Calculated properties

In3Al3P5Sb (space group #8) by DFT-HSE06 → softest optical mode frequency at q = 0 (negative if unstable) 54.31 cm⁻¹
MnPd2In (space group #225), pressurized to 5 GPa by DFT-HSE06 → softest optical mode frequency at q = 0 (negative if unstable) 120.7 cm⁻¹
TaNb3Mo4 (space group #47) by PET-OMat-S (machine-learned potential) → softest optical mode frequency at q = 0 (negative if unstable) 83.98 cm⁻¹
MgCd2HgSe4 (space group #121) by DFT-PBEsol → softest optical mode frequency at q = 0 (negative if unstable) 33.43 cm⁻¹
Ba2PtAu (space group #38), pressurized to 6 GPa by DFT-HSE06 → softest optical mode frequency at q = 0 (negative if unstable) 56.94 cm⁻¹
AlB2PAs2 (space group Imm2) by PET-OMat-S (machine-learned potential) → softest optical mode frequency at q = 0 (negative if unstable) 163.8 cm⁻¹
La2Ag2SiZn (space group #156) by PET-OMat-S (machine-learned potential) → softest optical mode frequency at q = 0 (negative if unstable) 21.43 cm⁻¹
Zn3TiRh4 (space group #123), at the lattice parameters of Al3TiRh4 by DFT-r2SCAN → softest optical mode frequency at q = 0 (negative if unstable) 99.72 cm⁻¹
Mn2Ge (space group P63/mmc) by DFT-HSE06 (remark: doubtful) → softest optical mode frequency at q = 0 (negative if unstable) 76.17 cm⁻¹
InHBrI (space group R3m), on the lattice of YHBrI by r²SCAN+D3(BJ) → softest optical mode frequency at q = 0 (negative if unstable) -114.5 cm⁻¹
NaMoIn2F6 (space group #225) by DFT-HSE06 → softest optical mode frequency at q = 0 (negative if unstable) -37.64 cm⁻¹
TiWS2Te2 (space group #187) by optPBE-vdW → softest optical mode frequency at q = 0 (negative if unstable) 25.28 cm⁻¹